Simulation summary

r2SCAN+rVV10 with HSE06 band edges predicts that rhombohedral CdCl2(0001) contacted by tetragonal YB4(110) (remark: this method failed a lab check: a barrier's change between two metals on one substrate) has an electron injection barrier of 0.26 eV and a hole injection barrier of 4.60 eV. r2SCAN+rVV10 with HSE06 band edges gives Au(111)/HfSiO4(100) an electron injection barrier of 3.01 eV. r2SCAN with HSE06 band edges predicts that the interface between WGe2 and GaN(10-10) (remark: this method failed its lab check) has an electron injection barrier of 0.80 eV and a hole injection barrier of 2.35 eV. r2SCAN+rVV10 with HSE06 band edges predicts that Pt(111)/Nb2O5(100) has an electron injection barrier of 0.78 eV.